First-principles data

orthorhombic Mn$_{3}$Co$_{5}$ (space group Pmm2), ε$_{biax}$ = +3% in the (001) plane | GGA-PBEsol | lattice parameter a: 2.492 Å | lattice parameter b: 8.001 Å | cell length c: 4.176 Å | density: 9.163 g/cm3 | average nearest-neighbour interatomic distance: 2.413 Å | minimum first-shell coordination distance d$_{min}$ of Co: 2.407 Å
monoclinic ordered ZrSe$_{0.75}$S$_{0.25}$ (space group C2) | PET-OMat-S (machine-learned potential) | bulk modulus K: 120 GPa
TbPtC2 (space group Amm2), -1% uniaxial strain along [100] | r²SCAN (remark: doubtful: the cells may be in different spin or electronic states, so their differences needn't come from the stated change) | net magnetization: 1.47 μB per atom
Pb4GeSe4Te (space group R3m) | PET-OMAD-S (machine-learned potential) | bulk modulus K: 46 GPa
tetragonal HfMn$_{2}$Ag$_{3}$ (space group P4/mmm) | r²SCAN | electronic DOS in a window of about ±0.4 eV centered on the Fermi energy: 0.653 states/eV per atom | highest Gamma-point phonon wavenumber of the calculated cell: 193.3 cm^-1 | largest on-site spin moment: 4.397 μB
anatase titanium(IV) oxide (space group I4$_{1}$/amd), applied [001]–[110] shear of +0.75% | vdW-DF-cx | elastic strain energy: -0.101 meV atom⁻¹ | shear stress τ: 0.307 GPa
trigonal Hf$_{2}$Sn$_{3}$Te$_{10}$ (space group P$\bar{3}$m1) | HSE06+D3(BJ) | theoretical bandgap: 0.00 eV
monoclinic ordered Pd$_{2}$Al$_{1.5}$Ga$_{1.5}$ (space group P2/c) | GGA-PBEsol (remark: doubtful) | electronic DOS in a window of about ±0.4 eV centered on the Fermi energy: 0.265 states/eV per atom
tetragonal UCuAs$_{2}$ (space group P4/nmm), +1.5% biaxial strain parallel to (001), zero out-of-plane strain | HSE | theoretical bandgap: 0.00 eV
monoclinic Cs$_{2}$SnIClBr$_{2}$ (space group Pm) | RS-DDH | theoretical minimum vertical band gap: 2.370 eV
tetragonal ordered In$_{0.75}$Ga$_{0.25}$As$_{0.75}$Sb$_{0.25}$ (space group P4/mmm) | GGA-PBEsol | electronic DOS in a window of about ±0.2 eV centered on the Fermi energy: 0.539 states/eV per atom
cubic Ta$_{2}$CrMn (space group Fm$\bar{3}$m) | GGA-PBEsol (remark: without LO-TO splitting) | ω$_{max}$(Γ): 276 cm^-1
BiAsTe3 (space group C2/m) | LDA | volume per atom: 30.6 Å³ per atom
PtAg3 (space group P63/mmc), started as Cmcm | HSE | E$_{f}$: 0.12 eV/atom
monoclinic CrTa$_{4}$NbB$_{6}$ (space group P2/m) | GGA-PBEsol | bulk modulus K: 261 GPa
fluorite-type magnesium difluoride (space group Fm$\bar{3}$m) | GGA-PBEsol | ν$_{H}$: 0.344; vs measured: MgF2 (P42/mnm): Poisson's ratio 0.27 (polycrystal, hot pressed)